First-principles data

* polar orthorhombic (space group No. 29) HfO2 co-substituted with La (6.25% of cation sites) and Y (6.25% of cation sites) plus compensating O-site vacancies (3.12% of O sites), zero stress, one Hf28La2Y2O62 special quasirandom structure (SQS): r2SCAN+rVV10 mean Bader net atomic charge on lanthanum 2.14 e, mean Bader net atomic charge on hafnium 2.72 e, mean Bader net atomic charge on yttrium 2.25 e, mean Bader net atomic charge on oxygen -1.37 e
* Hf0.5Zr0.5O2 with the monoclinic P21/c structure and dual cation substitution by La (3.12%) and Ta (3.12%), zero stress, one Hf15Zr15LaTaO64 special quasirandom structure (SQS): r2SCAN+rVV10 mean Bader net atomic charge on lanthanum 2.14 e, mean Bader net atomic charge on hafnium 2.72 e, mean Bader net atomic charge on zirconium 2.68 e, mean Bader net atomic charge on tantalum 3.04 e, mean Bader net atomic charge on oxygen -1.35 e
* La-substituted polar orthorhombic ZrO2 with La on 6.25% of cation sites, having compensating vacancies on 1.56% and uncompensated vacancies on 1.56% of its O sites, zero stress, one Zr30La2O62 special quasirandom structure (SQS): r2SCAN+rVV10 mean Bader net atomic charge on lanthanum 2.04 e, mean Bader net atomic charge on zirconium 2.65 e, mean Bader net atomic charge on oxygen -1.35 e
* polar Pca2₁ Hf0.75Zr0.25O2 containing La on 6.25% of cation sites together with compensating O-site vacancies on 1.56% of O sites, zero stress, one Hf23Zr7La2O63 special quasirandom structure (SQS): r2SCAN+rVV10 mean Bader net atomic charge on lanthanum 2.14 e, mean Bader net atomic charge on hafnium 2.73 e, mean Bader net atomic charge on zirconium 2.68 e, mean Bader net atomic charge on oxygen -1.36 e
* polar orthorhombic (space group No. 29) ZrO2 co-substituted with La (12.5% of cation sites) and Si (6.25% of cation sites) plus compensating O-site vacancies (3.12% of O sites), zero stress, one Zr26La4Si2O62 special quasirandom structure (SQS): r2SCAN+rVV10 (remark: the polar phase is strongly distorted) mean Bader net atomic charge on lanthanum 2.16 e, mean Bader net atomic charge on zirconium 2.68 e, mean Bader net atomic charge on silicon 3.30 e, mean Bader net atomic charge on oxygen -1.37 e
* La/Nb co-substituted Pca2₁ Hf0.5Zr0.5O2 (La on 12.5% of cation sites, Nb on 12.5% of cation sites), zero stress, one Hf12Zr12La4Nb4O64 special quasirandom structure (SQS): r2SCAN+rVV10 mean Bader net atomic charge on lanthanum 2.14 e, mean Bader net atomic charge on hafnium 2.73 e, mean Bader net atomic charge on zirconium 2.69 e, mean Bader net atomic charge on niobium 2.86 e, mean Bader net atomic charge on oxygen -1.33 e
* (La,Sc):HfO2, tetragonal P42/nmc, 6.25% La plus 6.25% Sc cation-site substitution with compensating vacancies on 3.12% of O sites, zero stress, one Hf28La2Sc2O62 special quasirandom structure (SQS): r2SCAN+rVV10 (remark: the tetragonal cell is distorted, and is tetragonal only on average) mean Bader net atomic charge on lanthanum 2.15 e, mean Bader net atomic charge on hafnium 2.73 e, mean Bader net atomic charge on scandium 2.12 e, mean Bader net atomic charge on oxygen -1.37 e
* lanthanum and tantalum co-doped HfO2, antipolar orthorhombic phase (Pbca), at 6.25% and 6.25% of cation sites, respectively, zero stress, one Hf28La2Ta2O64 special quasirandom structure (SQS): r2SCAN+rVV10 mean Bader net atomic charge on lanthanum 2.15 e, mean Bader net atomic charge on hafnium 2.73 e, mean Bader net atomic charge on tantalum 3.04 e, mean Bader net atomic charge on oxygen -1.36 e
* wurtzite AlN with La on 25% of the cation sites, with the dopants filling adjacent basal planes in turn, stress-free, Al36La12N48 cell: r2SCAN+rVV10 mean Bader net atomic charge on lanthanum 1.61 e, mean Bader net atomic charge on aluminum 2.48 e, mean Bader net atomic charge on nitrogen -2.27 e
* tetragonal (P42/nmc) HfO2 co-doped with 6.25 at.% La and 6.25 at.% Nb (cation basis), epitaxially strained to the (001) plane of the polar phase at -2% biaxial strain, in its own lowest-energy orientation, single Hf28La2Nb2O64 SQS: r2SCAN+rVV10 (remark: the tetragonal cell is distorted, and is tetragonal only on average) mean Bader net atomic charge on lanthanum 2.16 e, mean Bader net atomic charge on hafnium 2.73 e, mean Bader net atomic charge on niobium 2.84 e, mean Bader net atomic charge on oxygen -1.35 e
* polar orthorhombic (Pca21) ZrO2 with La on 6.25% of the cation sites and F on 3.12% of the anion sites, stress-free, one quasi-random Zr30La2O62F2 cell: r2SCAN+rVV10 mean Bader net atomic charge on lanthanum 2.17 e, mean Bader net atomic charge on zirconium 2.69 e, mean Bader net atomic charge on oxygen -1.34 e, mean Bader net atomic charge on fluorine -0.81 e
* (La,Al):ZrO2, tetragonal P42/nmc, 6.25% La plus 6.25% Al cation-site substitution with compensating vacancies on 3.12% of O sites, zero stress, one Zr28La2Al2O62 special quasirandom structure (SQS): r2SCAN+rVV10 (remark: the tetragonal cell is distorted, and is tetragonal only on average) mean Bader net atomic charge on lanthanum 2.16 e, mean Bader net atomic charge on zirconium 2.69 e, mean Bader net atomic charge on aluminum 2.58 e, mean Bader net atomic charge on oxygen -1.37 e
* O-deficient, La-doped monoclinic HfO2 (P21/c), 6.25% of cation sites holding La and 1.56% of O sites empty for charge neutrality, epitaxially strained to the (111) plane of the polar phase at +1% biaxial strain, in its own lowest-energy orientation, single Hf30La2O63 SQS: r2SCAN+rVV10 mean Bader net atomic charge on lanthanum 2.12 e, mean Bader net atomic charge on hafnium 2.71 e, mean Bader net atomic charge on oxygen -1.36 e